DFT results

| compound | space group | case | theory | remark | result |
|---|---|---|---|---|---|
| titanium nitride (TiN) | Fm-3m, No. 225 | substrate-free layer, 1.06 nm thick, parallel to the (100) plane, 5 atomic layers thick, top surface covered by an ordered fluorine overlayer at 5.6 atoms nm⁻² | r2SCAN | - | separation of atomic planes 1 and 2 from the top after relaxation 2.138 Å; separation of atomic planes 2 and 3 from the top after relaxation 2.138 Å; separation of atomic planes 3 and 4 from the top after relaxation 2.125 Å |
| Al3Ir | P63/mmc | free-standing 0.39 nm thick (0001) film, 3 atomic layers, both faces Al-terminated and cut 1.32 Å above the next Al/Ir layer | r2SCAN | magnetic here, unlike the bulk, perhaps spuriously | separation of atomic planes 1 and 2 from the top after relaxation 1.268 Å; separation of atomic planes 2 and 3 from the top after relaxation 1.268 Å |
| molybdenum disilicide (MoSi<sub>2</sub>) | I4/mmm, No. 139 | substrate-free layer, 2.94 nm thick, parallel to the (110) plane, 13 atomic layers thick, top surface covered by an ordered nitrogen overlayer at 5.6 atoms nm⁻² | r2SCAN | - | separation of atomic planes 1 and 2 from the top after relaxation 2.218 Å; separation of atomic planes 2 and 3 from the top after relaxation 2.274 Å; separation of atomic planes 3 and 4 from the top after relaxation 2.265 Å |
| Ta | Im-3m | free-standing 2.96 nm thick (111) film, 31 atomic layers | r2SCAN | magnetic here, unlike the bulk, perhaps spuriously | separation of atomic planes 1 and 2 from the top after relaxation 0.744 Å; separation of atomic planes 2 and 3 from the top after relaxation 0.783 Å; separation of atomic planes 3 and 4 from the top after relaxation 1.098 Å |
| ruthenium aluminide (RuAl) | Pm-3m, No. 221 | substrate-free layer, 4.01 nm thick, parallel to the (110) plane, 19-layer slab | r2SCAN | - | separation of atomic planes 1 and 2 from the top after relaxation 2.091 Å; separation of atomic planes 2 and 3 from the top after relaxation 2.100 Å; separation of atomic planes 3 and 4 from the top after relaxation 2.110 Å |
| tantalum phosphide (TaP) | I4<sub>1</sub>md, No. 109 | substrate-free layer, 1.14 nm thick, parallel to the (001) plane, 8 atomic layers thick, inequivalent surfaces, Ta-terminated top covered by an ordered oxygen overlayer at 9 atoms nm⁻² | r2SCAN | - | separation of atomic planes 1 and 2 from the top after relaxation 1.153 Å; separation of atomic planes 2 and 3 from the top after relaxation 1.837 Å; separation of atomic planes 3 and 4 from the top after relaxation 0.976 Å |
| cobalt (Co) | P6<sub>3</sub>/mmc, No. 194 | substrate-free layer, 0.79 nm thick, parallel to the (0001) plane, 4 atomic layers thick, top surface covered by an ordered chlorine overlayer at 9.6 atoms nm⁻² | PBEsol | - | separation of atomic planes 1 and 2 from the top after relaxation 1.929 Å; separation of atomic planes 2 and 3 from the top after relaxation 2.023 Å; separation of atomic planes 3 and 4 from the top after relaxation 1.921 Å |
| triniobium aluminide (Nb<sub>3</sub>Al) | Pm-3n, No. 223 | substrate-free layer, 1.5 nm thick, parallel to the (100) plane, 11 atomic layers thick, with two Al/Nb-terminated surfaces | r2SCAN | magnetic here, unlike the bulk, perhaps spuriously | separation of atomic planes 1 and 2 from the top after relaxation 1.058 Å; separation of atomic planes 2 and 3 from the top after relaxation 1.423 Å; separation of atomic planes 3 and 4 from the top after relaxation 1.303 Å |
| niobium disilicide (NbSi<sub>2</sub>) | P6<sub>2</sub>22, No. 180 | substrate-free layer, 0.43 nm thick, parallel to the (10-11) plane, 11-atomic-layer slab with two Si-terminated surfaces, each cleaved 0.67 Å above the underlying Si layer | r2SCAN | the relaxation wasn't fully converged; magnetic here, unlike the bulk, perhaps spuriously | separation of atomic planes 1 and 2 from the top after relaxation 0.285 Å; separation of atomic planes 2 and 3 from the top after relaxation 0.434 Å; separation of atomic planes 3 and 4 from the top after relaxation 0.636 Å |